Task: estimate the ωB97X-D3(BJ) result for the protonolysis reaction NbI5(g) + HCl(g) → NbClI4(g) + HI(g).
Answer: Nb-I distance (reacting bond in the first reactant) 2.60 Å, Nb-I Mayer bond order (reacting bond in the first reactant) 1.27, Hirshfeld charge on the Nb in the first reactant 0.46 e, H-Cl distance (reacting bond in the second reactant) 1.28 Å and H-Cl Mayer bond order (reacting bond in the second reactant) 0.99